Compound, Space group, Case, Functional, Calculated band gap [eV]
VNbN₂, P6̄m2, +2% biaxial strain in the (11-20) plane, DFT-PBEsol, 0.0